Calculations on BaCu$_3$ in R$\bar{3}$m, no. 166 (on the lattice of BaPt3) with r2SCAN+SOC (remark: doubtful) yield a mean Fermi velocity of 5.762 10⁵ m/s.
With PET-MAD-S 1.6 (machine-learned potential), we obtain for CaHg$_3$F$_8$ in Pm$\bar{3}$m, no. 221 a formation energy of -2.29 eV/atom.
With DFT-r2SCAN, we obtain for AlGa$_2$NAs$_2$ in Imm2, no. 44 (+1.5% uniaxial strain along [100]) (remark: doubtful: the gap is so narrow that the bands may be crossed or inverted) a calculated band gap of 0.11 eV.
With LDA (VWN), we obtain for RhAl$_3$ in Pm$\bar{3}$m, no. 221 a density of states within about 0.2 eV of the Fermi level of 0.306 states/eV per atom and a mean Fermi velocity of 6.485 10⁵ m/s.
Calculations on Ti$_2$W$_3$N$_5$ in P$\bar{6}$m2, no. 187 with DFT-r2SCAN yield a resistivity from phonons at 300 K (in the basal plane) of 40.72 μΩ cm, a resistivity from phonons at 300 K (along c) of 73.14 μΩ cm, an electron-phonon coupling constant λ of 0.419 and an electrons' mean free path at 300 K of 5.590 nm.
Calculations on LaLuCu2O2S2 in P4mm with PBEsol+U yield an electron effective mass of 0.30 m_e.
With BEEF-vdW, we obtain for ZnH2CdO2Cl2 in P3m1 a hole mass (harmonic mean over directions) of 1.522 m_e.
With DFT-r2SCAN, we obtain for NaLi2H3I2ClBr3 in P1 a bulk modulus of 9 GPa.
With DFT-r2SCAN, we obtain for Al$_6$P$_5$As in P$\bar{4}$m2, no. 115 a hole mass (harmonic mean over directions) of 0.386 m_e.
With DFT-PBEsol, we obtain for AuPdIn in C2/m, no. 12 a density of states within about 0.2 eV of the Fermi level of 0.380 states/eV per atom, a shear modulus (Hill average) of 18.15 GPa, a Young's modulus (Hill average) of 52.27 GPa, a Drude plasma energy (mean over directions) of 7.161 eV, a resistivity times mean free path, ρλ (mean over directions) of 9.244 10⁻¹⁶ Ω m² and a Poisson's ratio (Hill average) of 0.440.
With PET-MAD-S 1.6 (machine-learned potential), we obtain for NbPtZn in P$\bar{6}$m2, no. 187 (remark: without LO-TO splitting) a highest zone-center phonon of 239 cm-1.
With DFT-HSE06, we obtain for BaSr2In4O9 in R32 a calculated band gap of 3.00 eV.
With WC, we obtain for VRuCuZn in F$\bar{4}$3m, no. 216 a density of states within about 0.2 eV of the Fermi level of 1.103 states/eV per atom, a mean Fermi velocity of 2.592 10⁵ m/s, a spin polarisation near the Fermi level of 9.77 % and a largest spin moment on one atom of 0.286 μB.
With MS2, we obtain for MoAl in Pm-3m a formation energy of 0.14 eV/atom.
With PET-OMAD-S (machine-learned potential), we obtain for Hf3TiN4 in I4/mmm a volume of 10.9 Å³/atom.
Calculations on BeCdZn$_2$S$_4$ in Cm, no. 8 with DFT-HSE06 yield a calculated band gap of 3.23 eV.
With SCAN, we obtain for SnGe in P63mc a volume of 28.8 Å³/atom.
With PET-OMat-S (machine-learned potential), we obtain for HfW$_2$Si$_2$C$_5$ in R3m, no. 160 a bulk modulus of 194 GPa.
With DFT-r2SCAN, we obtain for InCuOS in R$\bar{3}$m, no. 166 a density of 6.438 g/cm³, a mean distance to the nearest neighbour of 2.277 Å, a lattice constant a of 3.680 Å, a lattice constant c of 29.89 Å and a mean distance from the In site to its 4 nearest neighbours of 2.211 Å.
With DFT-PBEsol, we obtain for Ba3SrO8 in Immm a volume of 15.5 Å³/atom.
Calculations on Ga$_3$Al$_2$PSb$_4$ in R3m, no. 160 with DFT-r2SCAN yield a density of states within about 0.2 eV of the Fermi level of 0.032 states/eV per atom.
With DFT (LDA), we obtain for TiCoPtCu in F$\bar{4}$3m, no. 216 (remark: doubtful: it includes the strain energy of another functional's geometry) a formation energy of -0.45 eV/atom.
Calculations on ZrV$_4$Mo$_3$ in P4/mmm, no. 123 with SCAN yield a density of states within about 0.2 eV of the Fermi level of 1.153 states/eV per atom.
Calculations on Ba$_2$SrCdS$_4$ in P2/m, no. 10 with MACE-MPA-0 (machine-learned potential) yield a shear modulus (Hill average) of 14.84 GPa, a Young's modulus (Hill average) of 40.21 GPa, a Poisson's ratio (Hill average) of 0.354, a longitudinal speed of sound in a polycrystal of 3.893 km/s, a transverse speed of sound in a polycrystal of 1.849 km/s and an elastic Debye temperature of 202.0 K.
Calculations on TaFeNiAl in F-43m with DFT-PBEsol yield a lowest optical phonon at the zone centre (negative if imaginary) of 179.9 cm⁻¹.
Calculations on BaAuSn2Ge in I4mm with WC yield a volume of 25.9 Å³/atom.
With DFT-HSE06, we obtain for CaCd$_2$ZnTe$_4$ in R3m, no. 160 a formation energy of -0.81 eV/atom.
With DFT-PBEsol, we obtain for CdSnZn$_2$Te$_4$ in C2/m, no. 12 (+2% biaxial strain in the (010) plane) a density of states within about 0.2 eV of the Fermi level of 0.178 states/eV per atom, an energy relative to the unstrained cell of 6.027 meV/atom and a mean in-plane stress, positive in tension of 1.837 GPa.
With SG4, we obtain for CsO4I in I41/amd an electron effective mass of 0.72 m_e.
With DFT-HSE06, we obtain for Ba$_2$Mg$_3$Ag in R$\bar{3}$m, no. 166 a calculated band gap of 0.00 eV.
With GAM, we obtain for Ba$_2$Sr$_2$P$_2$O in I4/mmm, no. 139 an electron effective mass of 0.27 m_e.
With DFT-HSE06, we obtain for TaW$_4$ in R$\bar{3}$m, no. 166 (-1% biaxial strain in the (11-20) plane) a lowest optical phonon at the zone centre (negative if imaginary) of 172.1 cm⁻¹.